[DFT-HSE06] calcium palladium silicide (Ca2Pd3Si) [R-3m]: formation energy = -0.91 eV/atom